DFT results

At the TM level, monoclinic BaCaAuO2Cl in P2/m, monoclinic shows a mean electron mass of 0.65 electron masses.
At the r²SCAN+D3(BJ) level, rhombohedral Ba3SiS4O in R3m, rhombohedral shows a mean electron mass of 0.73 electron masses.
According to r2SCAN, a sheet of SnGeBi4Te8 in P2/m (2 layers) has a mean electron mass of 0.10 electron masses.
At the PBEsol level, monoclinic LaAlGeO5 in C2/c, monoclinic shows a mean electron mass of 0.40 electron masses.
At the r2SCAN level, a two-dimensional (2D) nanosheet of monoclinic MgV2Cl6 in C2/m, monoclinic (2 layers) (remark: not the ground state; doubtful) shows a mean electron mass of 1.66 electron masses.
According to PBEsol, rhombohedral BaReF6 in R-3m, rhombohedral has a mean electron mass of 3.72 electron masses.
At the rVV10 level, a two-dimensional (2D) nanosheet of orthorhombic Tl2O2ClBr in Pmm2, orthorhombic (1 layer) shows a mean electron mass of 0.35 electron masses.
According to PBEsol, monoclinic GaAl4P2Sb3 in Cm, monoclinic has a mean electron mass of 0.33 electron masses.
At the r2SCAN level, monoclinic Ba4AgAuO4F2 in C2/m, monoclinic (remark: doubtful) shows a mean electron mass of 0.91 electron masses.
According to PBEsol, orthorhombic CaMg2S3 in Immm, orthorhombic has a mean electron mass of 0.44 electron masses.
According to PBEsol, LiZn2GaSe4 in I-42m has a mean electron mass of 0.14 electron masses.
At the HSE12s level, a sheet of AlOCl in Pca21 (2 layers) shows a mean electron mass of 0.47 electron masses.
According to rVV10, CaTlBr3 in P21/m has a mean electron mass of 0.58 electron masses.
According to AM05, tetragonal Na2CdSiSe4 in I-42m, tetragonal has a mean electron mass of 0.19 electron masses.
At the optB88-vdW level, monoclinic Hf4Se5S3 in Pm, monoclinic shows a mean electron mass of 0.41 electron masses.
At the rVV10 level, Hf2ZrS4Se2 in Cm (remark: doubtful) shows a mean electron mass of 0.58 electron masses.